DFT results

Formula, Symmetry, Method, Result
rhodium sulphate (Rh₂(SO₄)₃), R3̄, DFT-r2SCAN, rhodium phonon band centre 243 1/cm; sulfur phonon band centre 677 1/cm; oxygen phonon band centre 531 1/cm
Ag(AsF6)2, P-1, r²SCAN+rVV10, silver phonon band centre 141 1/cm; arsenic phonon band centre 338 1/cm; fluorine phonon band centre 352 1/cm
Ba2ZnRhO6, Fm-3m, DFT-r2SCAN, mean vibrational frequency 278 1/cm; Debye temperature from the mean lattice vibrational frequency 534 K; max. phononic bandgap width 43 1/cm; zero-point energy 51.7 meV per atom; specific heat at constant volume at 298 K 0.388 J g⁻¹ K⁻¹
Li8Bi2PdO10, C2/m, DFT-r2SCAN, lithium phonon band centre 342 1/cm; bismuth phonon band centre 158 1/cm; palladium phonon band centre 199 1/cm; oxygen phonon band centre 390 1/cm
orthorhombic copper cadmium germanium selenide, -, DFT-r2SCAN, mean vibrational frequency 143 1/cm; Debye temperature from the mean lattice vibrational frequency 273 K; max. phononic bandgap width 48 1/cm; zero-point energy 26.5 meV per atom; specific heat at constant volume at 298 K 0.303 J g⁻¹ K⁻¹
Ti₃Si, P4₂/n, DFT-r2SCAN, titanium phonon band centre 206 1/cm; silicon phonon band centre 324 1/cm
MgS₂, Pa3̄, DFT-r2SCAN, magnesium phonon band centre 239 1/cm; sulfur phonon band centre 256 1/cm
SrCeN2, R-3m, DFT-r2SCAN, strontium phonon band centre 135 1/cm; cerium phonon band centre 148 1/cm; nitrogen phonon band centre 314 1/cm
Cs₃SbS₃, P2₁3, r²SCAN+rVV10, cesium phonon band centre 54 1/cm; antimony phonon band centre 117 1/cm; sulfur phonon band centre 185 1/cm
tetragonal Ba2YCu3O6, P4/mmm, DFT-r2SCAN, barium phonon band centre 101 1/cm; yttrium phonon band centre 171 1/cm; copper phonon band centre 204 1/cm; oxygen phonon band centre 365 1/cm
BaMgSn, Pnma, DFT-r2SCAN, barium phonon band centre 76 1/cm; magnesium phonon band centre 184 1/cm; tin phonon band centre 93 1/cm
SiAs4Se8, F-43m, r²SCAN+rVV10, silicon phonon band centre 331 1/cm; arsenic phonon band centre 132 1/cm; selenium phonon band centre 132 1/cm
KIO4, I41/a, DFT-r2SCAN, potassium phonon band centre 125 1/cm; iodine phonon band centre 229 1/cm; oxygen phonon band centre 404 1/cm
Bi₃AsTe₆, R3m, r²SCAN+rVV10, bismuth phonon band centre 71 1/cm; arsenic phonon band centre 90 1/cm; tellurium phonon band centre 91 1/cm
Ti₅Si₄, Pnma, DFT-r2SCAN, titanium phonon band centre 244 1/cm; silicon phonon band centre 325 1/cm
BaCaSnSb₂, Cmc2₁, r²SCAN+rVV10, mean vibrational frequency 98 1/cm; Debye temperature from the mean lattice vibrational frequency 187 K; max. phononic bandgap width 14 1/cm; zero-point energy 18.1 meV per atom; specific heat at constant volume at 298 K 0.226 J g⁻¹ K⁻¹